Computed values

Task: estimate the transition-state theory on optB88-vdW//r²SCAN+rVV10 (no better than guessing on published processes) result for the initial uptake of tetrakis(tert-butoxo)hafnium after the inhibitor trimethoxy(propyl)silane (100 Pa; a layer with a one-molecule gap in each cell wherever it stays) on Cu(111) (clean) vs. a-HfO2 (6.7 OH nm⁻²) (P_prec = 10 Pa) (remark: r2SCAN+rVV10 missed its lab check on sticking probabilities; first steps on ideal surfaces, not a film's selectivity; one patch of a glass that a learned potential made; the limits are for a further step that takes 1 s or no time; this approach missed its lab check on selectivity).
Answer: lower limit of the common logarithm of the Cu(111)-to-HfO2 uptake-rate ratio at 150 °C -0.5 and upper limit of the common logarithm of the uptake rate on Cu(111) divided by that on HfO2, 150 °C 6.3